the reaction HCOOH* → HCOO* + H* on Rh(111) precovered with 6.0 CO per nm² (1.01 nm² cell) was studied in optB88-vdW//rev-vdW-DF2 (remark: the same calculation in rev-vdW-DF2 missed its lab check on clean surfaces' barriers; the clean surface's value is doubtful), where its change in transition-state energy from the clean surface, with both energies relative to the gas equals -0.09 eV. the transfer of one hydrogen atom from NH3* to the surface, leaving NH2*, on Ru(0001) initially covered with 1.9 Cp rings/nm² (surface cell area 1.59 nm²) was studied in rev-vdW-DF2 (remark: this method missed its lab check on clean surfaces' barriers; the clean surface's cell may differ in width), where its change in transition-state energy from the clean surface, with both energies relative to the gas equals 0.23 eV. the elementary step HCOOH* → COOH* + H* over Mo(110) in the presence of 1.7 adsorbed PhEt molecules per nm² (1.75 nm² cell, PhEt: ethylbenzene) was studied in RPBE//rev-vdW-DF2 (remark: the barrier may be too high, as the path starts above the reactants' lowest state; the search may have missed a lower arrangement of the layer; the clean surface's cell may differ in width), where its change in transition-state energy from the clean surface, with both energies relative to the gas equals 0.14 eV.